Q: What does DFT (LDA) give for orthorhombic ordered W0.5Mo0.5Si2 (Cmmm) (+1.5% biaxial strain in the (100) plane)?
A: The distance from W to its farthest first-shell neighbor is 2.648 Å and the out-of-plane strain ε_⊥ for the (100) orientation is -0.510 %.